[r2SCAN+rVV10] Ca3Hg2 (space group P4/mbm): formation energy = -0.51 eV/atom; vs measured: formation enthalpy = -239 kJ/mol, or -0.496 eV/atom (298 K, Knudsen effusion mass spectrometry)
[r2SCAN+D4] příbramite (copper antimony diselenide): formation energy = -0.24 eV/atom; vs measured: formation enthalpy = -98.5 kJ/mol (298 K, EMF)
[r2SCANh] InAl7Te16O44 (space group No. 1): formation energy = -1.66 eV/atom
[r²SCAN] CuAu2 (space group No. 139): formation energy = -0.05 eV/atom
[r2SCAN+rVV10] Nb2PdTe6 (space group No. 162), without spin polarization: formation energy = -0.34 eV/atom
[r2SCAN+U] gadolinium orthochromite (GdCrO3) (space group No. 62): formation energy = -3.17 eV/atom
[HSE] AgCuCdSnSe4 (space group No. 82): formation energy = -0.46 eV/atom
[r²SCAN] Cu8Ga7RuO16 (space group P1): formation energy = -1.22 eV/atom
[r²SCAN] LaPtSbO6 (space group No. 149): formation energy = -1.96 eV/atom
[r2SCAN+rVV10] ordered AlSb0.5P0.5 (space group No. 160): formation energy = -0.39 eV/atom
[r²SCAN] Gd2RuGa4Sn2 (space group No. 139): formation energy = -0.58 eV/atom
[r2SCAN+rVV10] Zr3Ta2C5 (space group R-3m): formation energy = -0.95 eV/atom
[r²SCAN] SrPdCd4 (space group No. 51): formation energy = -0.37 eV/atom
[r2SCAN+rVV10] Ca(OH)2 (space group P-3m1): formation energy = -2.05 eV/atom; vs measured: formation enthalpy = -987 kJ/mol (298 K)
[GGA-PBEsol] CoNiSi4 (space group R-3m): formation energy = -0.56 eV/atom
[r²SCAN] La2IrGa (space group No. 38): formation energy = -0.71 eV/atom